Computed values

SiO₂ (amorphous, 4.1 surface OH per nm²), N atom (in C4H12NSi; bonded to 2 C and Si; accepting an H bond from O) of the adsorbed product of the step O-H* + SiH2(NEt2)2 → O-SiH2(NEt2)* + HNEt2, coverage = 0.69/nm2 / r2SCAN ΔSCF on r2SCAN+rVV10 geometries (remark: not checked against measurements; one small patch, and a learned potential made the glass; the surface is metastable, as it has a lower form; the product may have lower forms) / core-level N 1s binding-energy shift (relative to N bonded to 2 C and Si in gaseous SiH2(NEt2)2) 0.84 eV / initial-state part of the N 1s shift (relative to N bonded to 2 C and Si in gaseous SiH2(NEt2)2) 1.45 eV / final-state (screening) part of the N 1s shift (relative to N bonded to 2 C and Si in gaseous SiH2(NEt2)2) -0.61 eV
beta-silicon nitride, hydrogen at an interstitial site paired with hydrogen at an interstitial site, charge 0, atom: N with 3 Si at 1.73 to 1.74 Å, 2.5 Å from the defect / PBEsol ΔSCF on r2SCAN geometries (remark: such values missed their lab check) / nitrogen 1s core-electron binding energy minus its value at the same site in the defect-free lattice -0.07 eV / ΔEB(N 1s) relative to the perfect-crystal N site average 0.03 eV